{"compound": "ZrGa2-type TiAl2", "system": "neutral point defect O_i, 36-atom host supercell", "method": "SCAN", "mean density of states in a window of roughly ±0.4 eV centred on EF [states/eV per atom]": 0.446}